DFT results

NaBiO2 [C2/c], (001) facet, d_slab = 7.2 Å | revPBE (remark: doubtful: it includes the strain energy of another functional's geometry) | surface energy σ 0.33 J/m^2
CdSnP2 [R3m], (11-20) surface, 4.2 Å film | GGA-PBE | surface energy σ 0.37 J/m^2
Si3CGe2 [I-4m2], (100) facet, d_slab = 3.6 Å | PET-OMat-S (machine-learned potential) | surface energy σ 0.82 J/m^2
zirconium nitride [P63/mmc], (10-10) facet, d_slab = 8.2 Å | PET-OMAD-S (machine-learned potential) | surface energy σ 1.72 J/m^2
WZ gallium arsenide, (10-10) facet, d_slab = 13.7 Å | DFT-LDA | surface energy σ 0.68 J/m^2; vs expt.: GaAs (zinc-blende, F-43m): surface energy 0.86 J/m² ((110) face)
cadmium antimonide [Pbca], (010) facet, d_slab = 8.4 Å | MACE-MPA-0 (machine-learned potential) | surface energy σ 0.33 J/m^2
TaW [Cmmm], (010) facet, d_slab = 11.4 Å | GGA-PBEsol | surface energy σ 3.00 J/m^2
Ni2MnIn [Fm-3m], (110) surface, 8.4 Å film | GGA-PBE (remark: doubtful: it includes the strain energy of another functional's geometry) | surface energy σ 1.23 J/m^2
Ga2AlPAs2 [Imm2], (010) facet, d_slab = 8.0 Å | PET-MAD-S 1.6 (machine-learned potential) | surface energy σ 0.77 J/m^2
rock salt rubidium hydride [Fm-3m], (110) facet, d_slab = 4.2 Å | GGA-PBEsol | surface energy σ 0.24 J/m^2
CoNiCu [I4mm], (110) surface, 5.3 Å film | GGA-PBEsol (remark: doubtful: it includes the strain energy of another functional's geometry) | surface energy σ 2.77 J/m^2
wurtzite zinc selenide, (10-10) facet, d_slab = 3.4 Å | MACE-MPA-0 (machine-learned potential) | surface energy σ 0.21 J/m^2; vs expt.: ZnSe (F-43m): surface energy 0.6 J/m² ((110) face, fracture energy, fracture experiments)